DFT results

r2SCAN meta-GGA predicts that magnesium- and tantalum-codoped wurtzite GaN, with 8.33% and 4.17% of cation sites occupied, respectively (cell relaxed to zero stress, single Ga42Mg4Ta2N48 SQS, all units switched together via the layered hexagonal phase) (remark: the same calculation in r2SCAN+rVV10 missed its lab check; real films switch at far lower fields) has a theoretical intrinsic coercivity from the steepest slope of the polarization-reversal path, forward of 34.1 MV/cm and an intrinsic coercive field for backward switching, from the steepest slope of the energy path of 34.9 MV/cm.